First-principles data

| Crystal | Space group | System | Method | Remark | Result |
|---|---|---|---|---|---|
| NbS2Se2W | P-6m2 | - | r²SCAN+D3(BJ) | doubtful | DOS near E_F (about ±0.4 eV) 0.399 states/eV per atom |
| S2ScSi2V | P4mm | substitutional indium on the silicon site, 1 in 8 | PBE | - | DOS near E_F (about ±0.4 eV) 0.470 states/eV per atom; spin polarisation of the electronic states near the Fermi level 12.18 %; maximum spin magnetic moment on a single atom 0.345 μ_B |